A (100)-oriented surface of MgO [P42/mnm] (film 11.1 angstroms in thickness) was studied in DFT (PBE), where its E_vac − E_CBM equals 2.49 eV. Measurements on MgO (Fm-3m) find an electron affinity of 1 eV.

Be3MgO4 [Cm] was studied in DFT (PBE), where its minimum interatomic distance equals 1.610 angstrom.

Within r2SCAN meta-GGA, a (11-20)-oriented surface of SSe3Zn4 [R3m] (film 3.9 angstroms in thickness) is found to have an E_vac − E_CBM of 3.06 eV.

A (11-20) film of CsKBr2 (about 7 Å thick, with Rb for the outermost Cs) was studied in DFT (PBEsol), where its calculated energy gap equals 3.89 eV.

Within DFT (PBE), Hf3N8Nb5 [Amm2] is found to have a DOS within ~0.4 eV of E_F of 0.329 states/eV per atom.

The (11-20) surface of ScNb [P-6m2] (9.2 Å film) was studied in DFT (PBE), where its surface energy γ equals 1.27 J/m2.

Within DFT-LDA, a 2D slab of MoTe4W [Pmn21] (number of layers: 1) (remark: doubtful: the result may have an error that comes from the set-up or the analysis) is found to have a vacuum work function of 4.67 eV.

Within DFT (PBEsol), the (001) surface of B20 CoGe [P213] (9.3 Å film) is found to have a vacuum work function of 4.56 eV.